Computed values

Calculations on orthorhombic tungsten titanium molybdenum telluride (WTiMo₂Te₈) in Imm2, #44 with r²SCAN+rVV10 yield a cell volume per atom of 26.1 Å³ per atom.

With r²SCAN, we obtain for tetragonal GePb₄C₄Sn in I4̄, #82 a ρ of 8.772 g/cm³, a mean nearest-neighbor separation of 2.302 angstrom, an a of 8.602 angstrom, a c-axis lattice parameter of 5.466 angstrom and a mean bond length between the Pb site and its 3 nearest neighbours of 2.332 angstrom.

Calculations on orthorhombic Sn₄SSeTe₂ in Cmmm, #65 (at 1 GPa) with GGA-PBEsol yield a cell volume per atom of 27.6 Å³ per atom.

Calculations on rhombohedral CaSiF₆ in R3̄, #148 (+2% uniaxial strain along [0001]) with SevenNet-l3i5+D3(BJ) (machine-learned potential) (remark: doubtful: this method may have relaxed the cell to another structure than the given one) yield an E_strain of 10.60 meV per atom and a σ_uniaxial (tensile > 0) of 1.024 GPa.

Calculations on rhombohedral CaLaBiZrO₆ in R3, #146 with SevenNet-0 (machine-learned potential) yield a lowest zone-centre optic mode frequency (negative when imaginary) of 92.47 cm^-1.

With r²SCAN+D3(BJ), we obtain for rhombohedral LaZnGeI in R3̄m, #166 a cell volume per atom of 29.0 Å³ per atom.

With MACE-MPA-0 (machine-learned potential), we obtain for orthorhombic Zn₃STe₂ in C222, #21 a lowest zone-centre optic mode frequency (negative when imaginary) of 47.77 cm^-1.

Calculations on trigonal Ti₂VSSe₅ in P3m1, #156 (+1.5% shear strain between [11-20] and [1-100]) with r²SCAN+D3(BJ) yield a magnetic moment per atom of 0.12 μ_B/atom.